Simulation summary

Task: estimate the DFT-r2SCAN result for a Zn atom (bonded to 4 O; 3.26 Å from the defect) at an O vacancy (charge 0; the missing O was bonded to 1 In and 2 Ga; nearest metals Ga at 1.5 Å, In at 1.9 Å, Ga at 2.7 Å, Zn at 3.2 Å and Zn at 3.3 Å) in amorphous InGaZnO4 of low density (4.75 g/cm³) (remark: such values missed their lab check; a learned potential made the glass).
Answer: ⁶⁷Zn quadrupolar coupling constant C_Q 22.1 MHz and electric field gradient asymmetry parameter 0.75